| Formula | Symmetry | System | Theory | Result |
|---|---|---|---|---|
| CdZn$_{2}$BeS$_{4}$ | Pmn2$_{1}$ | P$_\text{S}$ defect | the study of a defect (r²SCAN, against HSE06's band edges, with one trapped carrier's self-interaction removed) | defect formation energy for a midgap Fermi level, minimized over the allowed atomic chemical potentials 0.90 eV |
| In$_{5}$Al$_{7}$S$_{18}$ | P1 | Be$_\text{Al}$ defect | the study of a defect (r²SCAN, against HSE06's band edges) | defect formation energy for a midgap Fermi level, minimized over the allowed atomic chemical potentials 0.66 eV |
| ZnBeS2 | Pna21 | Al on Zn's site | the study of a defect (r²SCAN, against HSE06's band edges) | defect formation energy for a midgap Fermi level, minimized over the allowed atomic chemical potentials 0.32 eV |
| ZnIn$_{2}$TiN$_{4}$ | Pmn2$_{1}$ | Mg$_\text{In}$ defect | the study of a defect (r²SCAN, against HSE06's band edges) | defect formation energy for a midgap Fermi level, minimized over the allowed atomic chemical potentials 1.24 eV |
| vaterite-type LuBO$_{3}$ | C2/c | Li$_\text{i}$ defect | the study of a defect (r²SCAN, against HSE06's band edges) | defect formation energy for a midgap Fermi level, minimized over the allowed atomic chemical potentials 0.47 eV; formation energy of interstitial Li at mid-gap, referenced to elemental Li -0.53 eV |
| Ag$_{2}$CdGeS$_{4}$ | Pmn2$_{1}$ | Pd$_\text{Ag}$ defect | the study of a defect (r²SCAN+rVV10, against HSE06's band edges) | defect formation energy for a midgap Fermi level, minimized over the allowed atomic chemical potentials 1.12 eV |
| MgBe$_{3}$Po$_{2}$Te$_{2}$ | P$\bar{4}$m2 | H$_\text{i}$ defect | the study of a defect (r²SCAN+rVV10, against HSE06's band edges) | defect formation energy for a midgap Fermi level, minimized over the allowed atomic chemical potentials 1.38 eV |
| Ba$_{3}$Sr$_{9}$Bi$_{4}$Br$_{12}$ | C2 | H$_\text{i}$ defect | the study of a defect (r²SCAN, against HSE06's band edges) | defect formation energy for a midgap Fermi level, minimized over the allowed atomic chemical potentials 1.16 eV |
| Cu$_{2}$BeGeS$_{4}$ | I$\bar{4}$2m | H$_\text{i}$ defect | the study of a defect (r²SCAN, against HSE06's band edges) | defect formation energy for a midgap Fermi level, minimized over the allowed atomic chemical potentials 1.94 eV |
| Ba3AlBi3 | Cmce | interstitial H | the study of a defect (r²SCAN+rVV10, against HSE06's band edges) | defect formation energy for a midgap Fermi level, minimized over the allowed atomic chemical potentials 0.96 eV |
| ordered Mg$_{0.25}$Cd$_{0.75}$Se | P$\bar{4}$3m | H$_\text{i}$ defect | the study of a defect (r²SCAN+rVV10, against HSE06's band edges) | defect formation energy for a midgap Fermi level, minimized over the allowed atomic chemical potentials 1.58 eV |
| AlTaN$_{2}$ | P6$_{3}$/mmc | H$_\text{i}$ defect | the study of a defect (r²SCAN, against HSE06's band edges) | defect formation energy for a midgap Fermi level, minimized over the allowed atomic chemical potentials 2.31 eV |